[r2SCAN] Zr₄N₃H in #221: V/N = 12.1 Å³/atom
[a switching path (energies and Berry phases in r2SCAN+D4)] MoO₃·H₂O in #1: theoretical polarization switching field = 77.4 MV/cm
[r2SCAN] Ti2CuBe3 in R-3m: V/N = 11.6 Å³/atom
[r2SCAN, of the electrons alone, at long wavelengths] rubidium potassium tungsten oxide RbKWO₄ in #63: real part of the refractive index = 1.565, n_max − n_min = 0.009
[r2SCAN, of the electrons alone, at long wavelengths] Pb₂SeBr₂ in #62: n_max − n_min = 0.266, real part of the refractive index = 2.735
[r2SCAN] lanthanum titanium tantalum oxide LaTiTaO₆ in #149: V/N = 13.5 Å³/atom
[r2SCAN] B2 PdLu: r2SCAN electron-phonon resistivity at 300 K in the lowest-resistivity direction = 7.96 μΩ cm, r2SCAN electrical resistivity anisotropy ratio (max/min) = 1, r2SCAN electron-phonon resistivity at 77 K in the Ziman approximation = 1.73 μΩ cm, phonon-limited (1/ρ)(dρ/dT) at T = 300 K from r2SCAN = 0.34 % per K, electron mean free time in the Drude model at 300 K = 12.0 fs, ħω_p (r²SCAN) = 7.15 eV
[r2SCAN] magnesium vanadium hydride MgV₅H₆ in #12: largest atomic magnetic moment = 1.21 Bohr magnetons, μ_0M_s = 0.00 T, magnitude of the spin polarisation of the Fermi-level density of states = 0.0 %, FM stabilisation energy against the most favourable competing order = -303 meV per magnetic atom
[HSE06] lithium radium fluoride LiRaF₃ in #194: magnetic moment per atom = 0.00 Bohr magnetons per atom
[r2SCANh] sodium niobium nitride NaNbN₂ in #166: heat of formation = -0.99 eV atom⁻¹
[r2SCAN+rVV10] SnBH₃S in #156: volumetric mass density = 3.23 g/cm^3, ΔE vs. competing phases = 135 meV per atom, cohesive energy (E_coh) = 3.40 eV atom⁻¹
[r2SCAN] Cs₂TeO₃ in #147: volumetric mass density = 4.59 g/cm^3, ΔE vs. competing phases = -122 meV per atom, cohesive energy (E_coh) = 3.64 eV atom⁻¹
[r2SCAN] OsB2 in R-3m: magnetic moment per atom = 0.00 Bohr magnetons per atom
[r2SCAN] NaCuCO3 in P21/m, gap: HSE06, wavelength: 589, thickness: 500: calculated Kane energy at the minimum direct band gap = 0.00 eV
[HSE06] lithium tungsten oxide Li₄WO₅ in #87: magnetic moment per atom = 0.00 Bohr magnetons per atom
[r2SCAN] 2H delafossite InCuO₂, temperature: 300: four-phonon scattering rate of heat-carrying phonons normalized to their total rate at 300 K (Boltzmann equation, r2SCAN functional) = 8 %, phonon mean-free-path at a normalised accumulated thermal conductivity of 0.5 at 300 K (Peierls–Boltzmann equation, r²SCAN) = 169.7 nm
[r2SCAN] lithium palladium germanide Li₂PdGe₂ in #141: magnetic moment per atom = 0.00 Bohr magnetons per atom
[anisotropic Eliashberg theory in PBEsol] A15 Nb₃Te: superconducting critical temperature T_c (anisotropic Migdal–Eliashberg) = 2.9 K; vs lab value: superconducting temperature = 2.5 K (A15)
[r2SCAN+rVV10] chalcopyrite BeCN2 in I-42d: heat of formation = -0.54 eV atom⁻¹
[time-dependent LDA] RaBeCl4 in I41/a: main EELS peak energy (TDDFT) = 22.8 eV
[DD-r2SCANH] K₃BP₂ in #71: calculated band gap = 3.16 eV
[an independent-particle absorption spectrum (r2SCAN, shifted to r2SCAN+rVV10's gap)] Ba2HfS4 in I4/mmm: calculated absorption onset relative to the band gap = 0.29 eV
[PBEsol] Ho-Pd-Pb compound HoPd₂Pb in #225: fully quasi-harmonic average linear thermal expansivity at 300 K using the PBEsol functional = 24.1 ×10⁻⁶ K⁻¹, fraction of the positive expansion contribution compensated by NTE modes (mode Grüneisen parameter γ_i < 0) at 300 K, calculated with PBEsol = 0.0 %
[HSE06] PbLaOF3 in R3m: calculated band gap = 5.22 eV
[a model fitted to full electron-phonon transport (PBEsol, on bands fitted to HSE06's)] lithium hydride LiH in #194, carriers: holes: optimal orientation-averaged p-type S²σ from a model fitted to full e-ph matrix elements = 27 μW/(cm K²)
[r2SCAN+rVV10] Tl3OBr in Pm-3m: V/N = 27.9 Å³/atom
[r2SCAN, from the optical spectrum] tungsten cobalt boride WCoB in #62: free-carrier plasma frequency ω_p = 1.95 eV
[an independent-particle absorption spectrum (r2SCAN+rVV10, shifted to HSE06's gap)] ZnK₄PF₃ in #194: Δn at 589 nm = 0.441, refractive index at 589 nm = 2.04, calculated absorption onset relative to the band gap = 0.22 eV
[r2SCAN+D4] Ti₂HfSe₂S₄ in #8: V/N = 21.7 Å³/atom
[r2SCAN] Li-Pd compound LiPd in #166: volumetric mass density = 6.86 g/cm^3, ΔE vs. competing phases = -44 meV per atom, cohesive energy (E_coh) = 3.25 eV atom⁻¹, Fermi-level density of states = 0.27 per eV per atom
[r2SCAN] erbium vanadium oxide ErVO₄ in #88: ε_inf = 4.67, lowest optical phonon frequency = 117 cm-1, maximum zone-center phonon frequency with LO-TO splitting = 920 cm-1, maximum principal refractive index n_max = 2.20, maximum principal value of the vanadium Born effective charge tensor = 4.63 e
[r2SCAN] Y-Mg-Hg compound YMgHg₂ in #225: volumetric mass density = 9.43 g/cm^3, ΔE vs. competing phases = -87 meV per atom, cohesive energy (E_coh) = 2.21 eV atom⁻¹, Fermi-level density of states = 0.29 per eV per atom